Calculated properties

r²SCAN gives an O atom (bonded to 2 In, 1 Ga and 1 Zn; 2.53 Å from the defect) at an O vacancy holding two H (charge 0; as two H on metals; the missing O was bonded to 2 In and 2 Ga; nearest metals Ga at 1.8 Å, In at 2.1 Å, Ga at 2.4 Å, In at 2.5 Å and In at 3.6 Å) in amorphous InGaZnO4 (cooled at 270 K/ps) (remark: not checked against measurements; a learned potential made the glass; with the core hole its sign may differ) an initial-state O 1s binding-energy shift (relative to its element's mean in the defect-free film) of 0.41 eV and an initial-state O 1s binding-energy shift (relative to the same atom without the defect) of 0.34 eV.